formula; symmetry; system; method; remark; result
diamond-cubic Ge; Fd-3m; Co on Ge's site, at the measured lattice, charge -1, spin 1, about C3v symmetry; DD-PBE0 on HSE06 geometries; "a mean over unlike nuclei or directions; sensitive to the k-mesh"; "net spin on all the Co atoms 1.71 electrons; net spin on all the Ge atoms 0.29 electrons"
HfZrO4; Pc; Co on Hf's site, polar orthorhombic phase, Hf and Zr in alternate (001) planes, charge -3, spin 1, about C1 symmetry; HSE06; -; "net spin on all the Co atoms 2.04 electrons; net spin on all the Hf atoms -0.01 electrons; net spin on all the O atoms 0.04 electrons; net spin on all the Zr atoms -0.07 electrons"